First-principles data

Within r2SCAN+U, triclinic Bi₁₁Co₂O₂₀ (space group P1) is found to have an electrons per atom (filled shells, O 2p) of 5.0 and a band centre from the valence band top (filled shells, O 2p) of -2.54 eV. cubic Rb₂CeTeO₆ (space group Fm3̄m) was studied in r2SCAN, where its electrons per atom (filled shells, Te 5s) equals 0.7, its band centre from the valence band top (filled shells, Te 5s) equals -8.86 eV, its electrons per atom (filled shells, Te 5p) equals 1.3, its band centre from the valence band top (filled shells, Te 5p) equals -4.81 eV, its electrons per atom (filled shells, O 2p) equals 4.9 and its band centre from the valence band top (filled shells, O 2p) equals -1.79 eV.